Simulation summary

LaScBr4Cl2 in Pm | SCAN (remark: doubtful) | directional harmonic mean hole mass ⟨1/mh*⟩⁻¹ 2.206 m_e
Li6S2ClI in P4/mmm | PBE+D3(BJ) | directional harmonic mean hole mass ⟨1/mh*⟩⁻¹ 0.866 m_e
PtSn2S6 in P-3m1 | r2SCAN | directional harmonic mean hole mass ⟨1/mh*⟩⁻¹ 1.617 m_e
zinc-blende ZnS in F-43m, -1.2% biaxial strain in the (001) plane | PBE | directional harmonic mean hole mass ⟨1/mh*⟩⁻¹ 0.366 m_e | energy relative to the unstrained structure 1.788 meV atom⁻¹ | average in-plane stress (σxx + σyy)/2 (tensile > 0) -1.096 GPa; vs observed: unstrained ZnS (zincblende, F-43m): hole mass 0.59 m_e (300 K)
K3NaCr2O8 in P-3m1, (10-10) in-plane biaxial strain of +2%, no out-of-plane cell relaxation | PBEsol (remark: doubtful) | directional harmonic mean hole mass ⟨1/mh*⟩⁻¹ 4.165 m_e
InAsAlN3 in P21 | r2SCAN | directional harmonic mean hole mass ⟨1/mh*⟩⁻¹ 1.652 m_e
Pb3Zn2S3Se2 in Cm | PBEsol | directional harmonic mean hole mass ⟨1/mh*⟩⁻¹ 0.659 m_e
rutile ZnF2 in P42/mnm, +3% uniaxial strain along [001] | PBE (remark: doubtful) | directional harmonic mean hole mass ⟨1/mh*⟩⁻¹ 3.640 m_e
AgAl5Se8 in F-43m | mBJ | directional harmonic mean hole mass ⟨1/mh*⟩⁻¹ 0.955 m_e
SnGeO4 in Pmn21, uniaxial [100] strain of +1% | PBEsol | directional harmonic mean hole mass ⟨1/mh*⟩⁻¹ 1.444 m_e | energy relative to the unstrained structure 0.973 meV atom⁻¹ | tension-positive uniaxial stress 3.042 GPa
ScGaN2 in P-4m2 | PBE | directional harmonic mean hole mass ⟨1/mh*⟩⁻¹ 1.257 m_e
Ge3Sn3N8 in Imm2 | PBE (remark: doubtful: the gap is so narrow that the bands may be inverted) | directional harmonic mean hole mass ⟨1/mh*⟩⁻¹ 0.775 m_e